First-principles data

Q: What does r²SCAN+rVV10 give for the reaction Ru(tmm)(CO)3 → C7H5O3Ru* + H* (by C-H scission; Ru(tmm)(CO)3 = tricarbonyl(trimethylenemethane)ruthenium) at a full inhibitor layer of butylamine (bound by BuNH2 → C4H10N* + ½ H2; 2.5 per nm²) on bare Ru(0001) (1.57 nm² cell) (remark: not checked against measurements; the inhibitors move aside, over an unknown barrier)?
A: The transition-state energy relative to the separated reactants is -0.30 eV, the reaction barrier from the adsorbed state is 0.33 eV, the inhibitor-induced shift in transition-state energy (inhibited minus uninhibited surface, each at its best site) is 3.33 eV and the ΔE, separated reactants → adsorbed products is -0.72 eV.